## clean strained-Si (001) surface (2×1, −1.5% in-plane strain), reaction Sb (adatom) + Si (top layer) → Sb (top layer) + Si (adatom) (incorporation of an adatom), periodic surface cell, 2.29 nm²
RPBE//r²SCAN+rVV10 results
remark: not checked against measurements
energy change on incorporation (negative if favorable): -0.25 eV